Calculated properties

The (001) surface of Fe3Pt2Pd [P2/m] (6.5 Å thick) was studied in EAM (force field), where its surface energy equals 2.59 J/m2.
A neutral vacancy on the arsenic sublattice in CsAsH2 [Cm] (cell size N_atoms = 48) was studied in DFT-HSE06, where its largest spin moment on one atom equals 0.016 μB.
HfRhNiZn [I-4m2] was studied in DFT-HSE06, where its calculated band gap equals 0.00 eV.
KHSe [Cc] was studied in DFT-PBEsol, where its volume equals 34.1 Å³/atom.
Within DFT-r2SCAN, Hg substituting for In in In6Ga2PtO8 [Fm-3m] (1 in 12) is found to have a substitution energy of 3.11 eV.
The (11-20) surface of CdInSbS [R3m] (11.0 Å thick) was studied in TM, where its calculated smallest direct gap equals 0.974 eV.
KFeO3 [R-3m] was studied in DFT-r2SCAN, where its volume equals 12.7 Å³/atom.
Within DFT (LDA), W2Ru2CoPdSi6 [Fmm2] (remark: doubtful: it includes the strain energy of another functional's geometry) is found to have an energy of mixing from WRuCoSi3 and WRuPdSi3 in the Pmm2 structure of -9.080 meV/atom.
Within HSEsol, the (110) surface of Sc3Zn2In [P4/mmm] (11.7 Å film) (remark: doubtful: it includes the strain energy of another functional's geometry) is found to have a surface energy of 1.45 J/m2.
RhAu3Cu4 [C2/m] was studied in PET-MAD-S 1.6 (machine-learned potential), where its shear modulus (Hill average) equals 47.58 GPa, its Young's modulus (Hill average) equals 128.9 GPa, its Poisson's ratio (Hill average) equals 0.355, its longitudinal speed of sound in a polycrystal equals 3.896 km/s, its transverse speed of sound in a polycrystal equals 1.847 km/s and its elastic Debye temperature equals 256.0 K.
Within DFT-r2SCAN, Cs2KI3 [P-3m1] is found to have a formation energy of -1.87 eV/atom.
Tantalum on the tungsten site in ordered W0.5Mo0.5Pd2 [P4/mmm] (substitution level 1/9) was studied in DFT-r2SCAN, where its density of states within about 0.4 eV of the Fermi level equals 0.713 states/eV per atom.
Bi substituting for In in AgInTe2 [I-42d] (1 in 10) was studied in DFT-PBEsol, where its substitution energy equals 0.99 eV.
Within DFT-PBEsol, AgCoTe2 [R-3m] is found to have a density of states within about 0.4 eV of the Fermi level of 0.474 states/eV per atom.
Within DFT-HSE06, neutral antisite selenium on the antimony sublattice (site 3 of 4) in a sheet of Bi2Sb4SeTe8 (cell size N_atoms = 30) is found to have a calculated gap between filled and empty levels of 0.000 eV.
Within DFT-PBEsol, the (100) surface of Zr3FeCu [C2/m] (3.9 Å film) is found to have a work function of 3.05 eV.
Within DFT-PBEsol, Mn2Pt5Zn [Pbam] is found to have a longitudinal speed of sound in a polycrystal of 4.545 km/s, a transverse speed of sound in a polycrystal of 2.322 km/s and an elastic Debye temperature of 318.8 K.
Within optB88-vdW, TaNb2VN4 [P3m1] is found to have a density of states within about 0.4 eV of the Fermi level of 0.174 states/eV per atom.
Within r²SCAN+D3(BJ), a sheet of CdBr2 (cadmium bromide) [R-3m] (number of layers: 1) is found to have a calculated smallest direct gap of 3.992 eV.
The (11-20) surface of K6AsBi [P-6m2] (5.9 Å film) was studied in WC, where its electron affinity equals 0.82 eV.
AuSbTe [C2/c] was studied in PET-OMAD-S (machine-learned potential) (remark: doubtful: it relaxed to a cell whose proportions differ from the given one's by over 8%), where its bulk modulus equals 38 GPa.
Within rev-vdW-DF2, the (101) surface of CaPd2Au4 [I4/mmm] (4.2 Å film) (remark: doubtful: it includes the strain energy of another functional's geometry) is found to have a surface energy of 1.35 J/m2.
Selenium on the bromine site (3-fold site) in Ba4SbBr5 [C2/m] (substitution level 1/15) was studied in RS-DDH, where its calculated gap between filled and empty levels equals 1.552 eV, its net spin moment of the cell equals 1 μB and its largest spin moment on one atom equals 0.229 μB.
CoCuSn2 [P-6m2] was studied in DFT-r2SCAN (remark: without LO-TO splitting), where its highest zone-center phonon equals 235 cm-1.